Computed values

Crystal	Space group	Case	Theory	Remark	Result
O vacancy decorated with 2 F atoms near the amorphous HfO2/amorphous SiO2 interface	-	d_int = 0.8 Å (in a-SiO2, from interface #1)	HISS	one site in one model; not checked against measurements	ΔE of the passivation reaction with F2 molecules as reference, E_F = midgap of a-HfO2 (ΔE < 0 exothermic) -7.84 eV; passivation reaction energy (negative if exothermic) from 2 HF, releasing H2, Fermi level at mid-gap of amorphous HfO2 -1.76 eV
amorphous Ga-Zn oxide (Ga:Zn = 5:1)	-	O atom (bonded to 2 Ga; 3.72 Å from the defect) at an O vacancy with one H 4.0 Å away (charge +1; as H on metal; the missing O was bonded to 3 Ga; the metals nearest to the vacant site are Ga at 1.7 Å, Ga at 2.1 Å, Ga at 2.4 Å, Ga at 3.0 Å and Ga at 3.4 Å)	HSE06 on r²SCAN geometries	such values missed their lab check; a learned potential made the glass; includes a lasting rearrangement of the glass	nuclear quadrupole coupling constant C_Q of ¹⁷O -5.11 MHz
wurtzite BeO	P6_3mc	point defect B_{Be}, spin state with total moment 1 μB for defect charge -2 and 0 μB for defect charge -3, metastable form of the defect at charge -3	DD-r²SCAN	it has rearranged away from the named sites; one charge is never the lowest (negative U); such values missed their lab check	vertical emission energy for radiative electron capture at charge state -2 0.08 eV; vertical electron photoionization energy of the defect in charge state -3 4.57 eV; E_em for hole capture at q = -3 (vertical, if radiative) 7.14 eV; vertical optical ionization energy, hole to the valence band, initial charge state -2 11.63 eV
hexagonal ZrB2	P6/mmm	interstitial vanadium diffusion	RPBE on r²SCAN geometries	not checked against measurements	migration barrier within the (001) plane 1.10 eV; E_m (3D) 1.22 eV